When the Sr-Cu-In compound SrCuIn3 (I4mm, No. 107) is calculated with PBEsol, the ΔE_f is -0.32 eV atom⁻¹.
When VTaSi2SbP (P4mm, No. 99) is calculated with r²SCAN, the a is 3.475 Å, the c lattice constant is 7.848 Å, the mass density is 7.721 g/cc, the nearest-neighbor distance averaged over all atoms is 2.571 Å, the average distance d_avg from Sb to the 4 nearest atoms is 2.760 Å and the average distance d_avg from P to the 4 nearest atoms is 2.624 Å.
When the Ta-Ti-Pd-Zn compound TaTiPd4Zn2 (Cmmm, No. 65) is calculated with PBEsol+SOC, the theoretical bandgap energy is 0.00 eV.
We ran PET-OMat-S (machine-learned potential) on the Ni-Rh-Al compound NiRh3Al8 (Pm-3m, No. 221) and found that its bulk modulus is 121 GPa.
When thallium cadmium fluoride (Tl2CdF4) (I4/mmm, No. 139) is calculated with HSEsol, the V/N is 18.6 Å³/atom.
We ran rVV10 on GaInSSe2 (R3m, No. 160) and found that its ΔE_f is -0.59 eV atom⁻¹.
We ran SOGGA on Li2LaPd2 (Fmmm) and found that its theoretical bandgap energy is 0.00 eV.
When lanthanum mercury silicide (LaHgSi) (I4_1md, No. 109) is calculated with PBEsol, the bulk modulus is 84 GPa.
We ran PBEsol on the Zr-Rh-In compound Zr3Rh2In3 (P-62m, No. 189) and found that its lowest optical phonon frequency at Γ (imaginary shown as negative) is 79.45 1/cm, its ab-plane electron-phonon resistivity at room temperature is 51.79 μΩ·cm, its c-axis electron-phonon resistivity at room temperature is 16.66 μΩ·cm, its EPC constant λ is 0.296 and its mean free path l_e of conduction electrons at room temperature is 7.622 nm.
When Mg4Co (I4/m) is calculated with SevenNet-l3i5 (machine-learned potential), the V/N is 19.1 Å³/atom.
When cadmium mercury zinc telluride (CdHgZn2Te4) (R3m, No. 160) is calculated with PBEsol, the lowest optical phonon frequency at Γ (imaginary shown as negative) is 21.06 1/cm, the orientation-averaged phonon thermal conductivity at room temperature is 1.976 W m⁻¹ K⁻¹, the κ_lat ⊥ c at room temperature is 2.315 W m⁻¹ K⁻¹ and the average κ_L at room temperature (isotopically pure) is 2.003 W m⁻¹ K⁻¹.
When NbWAsP (Imm2) is calculated with TM, the ΔE_f is -0.59 eV atom⁻¹.